Calculated properties

Calculations on the (0001) surface of VMo4 (R-3m) (8.9 Å film) with SevenNet-0 (machine-learned potential) yield a γ$_{surf}$ of 3.2 J m-2.
With DFT (PBEsol), we obtain for Rb$_{3}$K$_{2}$LiBi$_{2}$ (R$\bar{3}$m) a calculated energy band gap of 0.2 eV.
Calculations on a Pt$_{8}$Ni(001) slab (I4/mmm) (7.7 Å film) with r2SCAN meta-GGA yield a magnetic moment of 0.3 μ_B/atom.
With DFT (PBEsol), we obtain for a neutral As vacancy (site 4 of 4) in InAl5As6 (R3) (24-atom cell, from the pure elements) (remark: doubtful) a formation enthalpy of 3.3 eV.
Calculations on La$_{12}$PdAuIn$_{4}$ (P$\bar{6}$2m) with HISS yield a bulk elastic modulus of 37 GPa.
With r2SCAN meta-GGA, we obtain for Ba$_{3}$FeC$_{4}$ (P$\bar{1}$) a magnetic moment of 0.1 μ_B/atom.
With r2SCAN meta-GGA, we obtain for Hf$_{4}$Fe$_{4}$Ir$_{2}$Rh$_{2}$AlIn$_{3}$ (Fmm2) a heat of formation of -0.4 eV atom⁻¹.
Calculations on Ga substituting for Si in CaRh2Si2 (I4/mmm) (1 in 10) with HSE06 hybrid DFT yield an energy of substitution of 0.6 eV.
Calculations on Pd substituting for Ag (13-fold site) in Ca2ScAg3 (P4/mmm) (16.7% Pd) with HSE06 hybrid DFT (remark: doubtful: the k-mesh, or the interpolation on it, may be too coarse) yield a near-Fermi-level density of states (DOS, window half-width ≈ 0.4 eV) of 0.553 states/eV per atom.
Calculations on Ba4ZnAg3Pb4 (Imm2) with r2SCAN meta-GGA yield a calculated energy band gap of 0.0 eV.
With HSE12, we obtain for a Sc atom occupying an Y lattice site in Y$_{3}$Rh$_{2}$NiIn$_{3}$ (P31m) (1 in 9) a near-Fermi-level density of states (DOS, window half-width ≈ 0.4 eV) of 0.460 states/eV per atom.
With vdW-DF2, we obtain for an Al atom occupying a Zn lattice site (site 2 of 4) in HgZn$_{2}$SSe$_{2}$ (Pm) (1 in 8) an energy of substitution of -0.2 eV.
With HSE06 hybrid DFT, we obtain for MgFeRhPt (F$\bar{4}$3m) (remark: doubtful: it includes the strain energy of another functional's geometry) a heat of formation of -0.7 eV atom⁻¹.
With DFT (PBEsol), we obtain for zircon-type ScVO$_{4}$ (I4$_{1}$/amd) an electron band mass of 1.04 mₑ.
With HSE06 hybrid DFT, we obtain for a Ni atom occupying a Li lattice site in β-LiPb (Pm$\bar{3}$m) (12.5% Ni) (remark: doubtful) a near-Fermi-level density of states (DOS, window half-width ≈ 0.4 eV) of 0.364 states/eV per atom.
With B3LYP, we obtain for a neutral S vacancy (site 1 of 3) in Cd$_{4}$HgS$_{3}$Te$_{2}$ (Cm) (30-atom cell) a calculated largest energy gap near the Fermi level of 1.922 eV and a calculated HOMO-LUMO energy gap ΔE$_{HL}$ of 1.922 eV.
Calculations on MoW$_{3}$Pt$_{8}$ (C2/m) with r2SCAN meta-GGA yield a heat of formation of -0.4 eV atom⁻¹.
With DD-r2SCANH, we obtain for a neutral V-on-Li antisite in Li2BaMnV2O8 (P-3) (42-atom cell) a calculated largest energy gap near the Fermi level of 1.727 eV, a calculated HOMO-LUMO energy gap ΔE$_{HL}$ of 0.983 eV, a cell spin magnetic moment of 19 μB and a largest local magnetic moment (spin contribution) of 4.418 μB.
With r2SCAN meta-GGA, we obtain for W substituting for Ti in TiFe4In (F-43m) (1 in 4) (remark: doubtful) an energy of substitution of 1.7 eV.
Calculations on a (10$\bar{1}$0)-oriented film of ScZr$_{2}$N$_{3}$ (about 11 Å thick ({211} on the underlying cubic axes)) with r2SCAN meta-GGA yield a near-Fermi-level density of states (DOS, window half-width ≈ 0.2 eV) of 0.345 states/eV per atom.
Calculations on neutral Hf on the Ti site in HfTiO$_{4}$ (Pnc2) (24-atom cell) with HSE06 hybrid DFT yield a calculated largest energy gap near the Fermi level of 5.122 eV and a calculated HOMO-LUMO energy gap ΔE$_{HL}$ of 5.122 eV. Experimentally, HfTiO4 (orthorhombic, Pbcn) has an optical gap of 3.42 eV (film, annealed, indirect allowed transition, XPS Hf:Ti 0.38:0.62, optical absorption).
Calculations on neutral S on the Te site in VSnS$_{3}$Te (P3m1) (24-atom cell, from the pure elements) with DFT-LDA (remark: doubtful: it includes the strain energy of another functional's geometry) yield a formation enthalpy of -0.8 eV.
Calculations on a neutral O self-interstitial in Ca$_{2}$BiTaO$_{6}$ (R$\bar{3}$) (30-atom cell, from the pure elements) with HSE06 hybrid DFT (remark: doubtful: the cells may differ in a second way, such as a distortion that only some of them made, so their differences needn't come from the stated change) yield a formation enthalpy of 0.4 eV.
With DFT (PBEsol), we obtain for Sn substituting for In (next to 2 As and 2 P) in In4AlPAs4 (I-4m2) (1 in 12) (remark: doubtful: it relaxed to a cell whose proportions differ from the given one's by over 8%) an energy of substitution of 1.0 eV.
Calculations on MgCoB (P4/nmm) with r2SCAN meta-GGA yield a heat of formation of -0.2 eV atom⁻¹.
With r2SCAN meta-GGA, we obtain for BaPdO$_{3}$ (C2/m) a heat of formation of -1.7 eV atom⁻¹.
Calculations on a Sc$_{2}$NbZn(110) slab (P4/mmm) (4.3 Å film) with r2SCAN meta-GGA yield an average nearest-neighbor distance of 2.744 Å, a slab thickness between the outermost nuclei of 2.421 Å and a shortest interatomic distance of 2.701 Å.
Calculations on a Bi atom occupying a Sb lattice site (8-fold site) in Nb$_{2}$AlSb$_{3}$ (P$\bar{4}$m2) (1 in 24) with DFT (PBEsol) yield an energy of substitution of 1.1 eV.
With DD-RSH-CAM, we obtain for BaVS$_{2}$O$_{8}$ (R$\bar{3}$) a calculated largest energy gap near the Fermi level of 7.478 eV, a calculated HOMO-LUMO energy gap ΔE$_{HL}$ of 7.478 eV and a largest local magnetic moment (spin contribution) of 2.528 μB.
With DFT (PBEsol), we obtain for CuZn2P2O8 (P-1) a v$_{t}$ (polycrystal) of 3.098 km/s and a Debye temperature from elastic constants of 461.8 K.
With HSE06 hybrid DFT, we obtain for a Ga atom occupying a B lattice site in hexagonal VB$_{2}$ (1 in 16) an energy of substitution of 4.6 eV.
With r2SCAN meta-GGA, we obtain for a Zn atom occupying an Au lattice site in PdAuAgCu (P4mm) (1 in 8) a near-Fermi-level density of states (DOS, window half-width ≈ 0.4 eV) of 0.312 states/eV per atom.